Compound & Space group & System & Functional & Remark & Result \\
\hline
L12 Ni3Ge & Pm-3m & -4.5% biaxial strain in the (111) plane, other dimensions held & DFT-LDA & doubtful: the average over energy may be far from the value at the Fermi level itself, and can even change the other way & density of states within about 0.2 eV of the Fermi energy 0.489 states/eV per atom \\
Sn2Se3 & R-3m & same cell size and shape as Sn2Te3 & rVV10 & doubtful & density of states within about 0.2 eV of the Fermi energy 0.423 states/eV per atom \\
NaPVO4 & I-4 & same cell size and shape as NaBVO4 & r²SCAN+D3(BJ) & doubtful: the run may have ended in a false, metastable or unconverged electronic or spin state & density of states within about 0.2 eV of the Fermi energy 0.583 states/eV per atom; near-E_F spin polarization 100 % \\
Ag3Zn & I4/mmm & - & r²SCAN+rVV10 & - & density of states within about 0.2 eV of the Fermi energy 0.259 states/eV per atom; avg. Fermi velocity v_F 14.04 10⁵ m/s \\
Ga4BP4Sb & R3m & at 6 GPa & rev-vdW-DF2 & - & density of states within about 0.2 eV of the Fermi energy 0.118 states/eV per atom \\
CaHfN2 & R-3m & - & LAK & - & density of states within about 0.2 eV of the Fermi energy 0.491 states/eV per atom; avg. Fermi velocity v_F 3.084 10⁵ m/s \\
Hg2Pd3 & C2/m & same cell size and shape as Hg2Ag3 & GGA-PBEsol & - & density of states within about 0.2 eV of the Fermi energy 0.470 states/eV per atom \\
Rh5Zn & P4/mmm & biaxially strained by +2.4% in the (001) plane, cell otherwise fixed & r²SCAN & - & density of states within about 0.2 eV of the Fermi energy 1.319 states/eV per atom; energy relative to the unstrained structure 25.57 meV per atom; mean in-plane stress (negative in compression) 11.56 GPa \\
CuSn4 & Ccce & +1% uniaxial deformation along [010] & vdW-DF3-opt1 & - & density of states within about 0.2 eV of the Fermi energy 0.437 states/eV per atom \\
Y2InGe & Amm2 & - & HSE & - & density of states within about 0.2 eV of the Fermi energy 0.548 states/eV per atom; avg. Fermi velocity v_F 4.286 10⁵ m/s \\
Sc4AuAg3 & P4/mmm & - & GGA-PBEsol & - & density of states within about 0.2 eV of the Fermi energy 0.826 states/eV per atom; modulus of rigidity (Hill average) 37.60 GPa; E_VRH 100.0 GPa; elastic modulus C11 130.6 GPa; elastic modulus C12 82.65 GPa; elastic modulus C13 81.40 GPa \\
TiMoS2Te2 & P3m1 & shear strain of +4.5% between the [11-20] and [0001] directions & rVV10 & - & density of states within about 0.2 eV of the Fermi energy 0.386 states/eV per atom; energy relative to the unstrained structure 1.013 meV per atom; shear component of the stress tensor 0.258 GPa \\
ZrNb2C2 & Immm & - & GGA-PBEsol & - & density of states within about 0.2 eV of the Fermi energy 0.317 states/eV per atom; modulus of rigidity (Hill average) 135.5 GPa; E_VRH 334.3 GPa; ν_VRH 0.233; speed of sound (longitudinal, polycrystalline) 7.340 km s⁻¹; transverse elastic wave velocity in the polycrystal 4.330 km s⁻¹ \\
SrMgZnGa2 & I-4m2 & - & r²SCAN+D3(BJ) & - & density of states within about 0.2 eV of the Fermi energy 0.389 states/eV per atom \\
NbRu3 & P63/mmc & - & r²SCAN+rVV10 & - & density of states within about 0.2 eV of the Fermi energy 1.287 states/eV per atom \\
TaNb5Ru2 & I4/mmm & - & PBEsol+SOC & - & density of states within about 0.2 eV of the Fermi energy 0.624 states/eV per atom \\
TiTa2Mo & F-43m & on the lattice of TiV2Mo & AM05 & - & density of states within about 0.2 eV of the Fermi energy 1.205 states/eV per atom; avg. Fermi velocity v_F 5.424 10⁵ m/s \\
CaCu4In & F-43m & +0.75% uniaxial deformation along [001] & HSE & - & density of states within about 0.2 eV of the Fermi energy 0.391 states/eV per atom; energy relative to the unstrained structure 0.239 meV per atom; uniaxial stress (+ tensile, − compressive) 0.630 GPa \\
SrIrZn2 & R3m & - & DFT-LDA & - & density of states within about 0.2 eV of the Fermi energy 0.469 states/eV per atom; avg. Fermi velocity v_F 4.358 10⁵ m/s \\
Pd3Au & Pmm2 & - & r²SCAN & - & density of states within about 0.2 eV of the Fermi energy 1.585 states/eV per atom; ħω_p (directional average) 4.839 eV; product of resistivity and electron mean free path, averaged over directions 7.512 10⁻¹⁶ Ω m²; energy difference ΔE with respect to the Pm-3m phase 47.76 meV per atom \\
TiAl3-type TaPt3 & - & same cell size and shape as VPt3 & WC & - & density of states within about 0.2 eV of the Fermi energy 0.382 states/eV per atom; avg. Fermi velocity v_F 5.482 10⁵ m/s \\
SrIrNiP2 & I-4m2 & same cell size and shape as CaIrNiP2 & HSE & - & density of states within about 0.2 eV of the Fermi energy 0.331 states/eV per atom \\
YFe2GeSi & I4mm & +1.5% biaxial strain in the (001) plane & HSE & doubtful: it relaxed to a cell whose proportions differ from the given one's by over 8% & density of states within about 0.2 eV of the Fermi energy 0.239 states/eV per atom; near-E_F spin polarization -24.64 %; maximum site-projected spin moment 3.083 Bohr magnetons; energy relative to the unstrained structure -286.6 meV per atom; mean in-plane stress (negative in compression) 3.721 GPa \\
VPt & Pm-3m & - & WC & - & density of states within about 0.2 eV of the Fermi energy 1.741 states/eV per atom; maximum site-projected spin moment 1.597 Bohr magnetons \\
MgSc2N & R-3m & - & HSE12s & - & density of states within about 0.2 eV of the Fermi energy 0.522 states/eV per atom; avg. Fermi velocity v_F 3.278 10⁵ m/s \\
Sn3Si4C3 & R3m & +2% (0001) biaxial strain & GGA-PBEsol & doubtful & density of states within about 0.2 eV of the Fermi energy 0.200 states/eV per atom; energy relative to the unstrained structure 5.997 meV per atom \\
CuSbSe & Pmn21 & - & rev-vdW-DF2 & - & density of states within about 0.2 eV of the Fermi energy 0.337 states/eV per atom \\
Ta3Cr & Immm & - & GGA-PBEsol & - & density of states within about 0.2 eV of the Fermi energy 0.981 states/eV per atom; avg. Fermi velocity v_F 4.317 10⁵ m/s \\
AuAgZnIn & F-43m & - & HSE & - & density of states within about 0.2 eV of the Fermi energy 0.170 states/eV per atom; avg. Fermi velocity v_F 17.21 10⁵ m/s \\
Nb2Mn & I4/mcm & - & r²SCAN+rVV10 & - & density of states within about 0.2 eV of the Fermi energy 1.030 states/eV per atom; near-E_F spin polarization -8.02 %; maximum site-projected spin moment 2.219 Bohr magnetons \\
Cr3Si-type Nb3Si & - & - & DFT-LDA & - & density of states within about 0.2 eV of the Fermi energy 1.287 states/eV per atom \\
Ru2RhNi & P2/m & - & MS-PBEl & doubtful: the average over energy may be far from the value at the Fermi level itself, and can even change the other way & density of states within about 0.2 eV of the Fermi energy 1.245 states/eV per atom \\